Computed values

| compound | case | theory | remark | O K-edge NEXAFS onset shift referenced to the same atom without the defect [eV] | O K-edge XAS centroid shift vs. the same atom in the defect-free structure [eV] |
|---|---|---|---|---|---|
| low-density a-InGaZnO4 (ρ = 4.75 g/cm³) | O atom (of a hydroxyl; neighbours Zn at 1.96 Å (which has 4 O), Zn at 2.02 Å (4 O), In at 2.52 Å (5 O); H at 0.963 Å; 0.96 Å from the defect) at interstitial H (charge +1; as a hydroxyl; nearest metals Zn at 2.6 Å, Zn at 2.6 Å and In at 3.1 Å) | LAK with a full core hole on r2SCAN geometries | such values missed their lab check; a learned potential made the glass | 2.17 | 0.59 |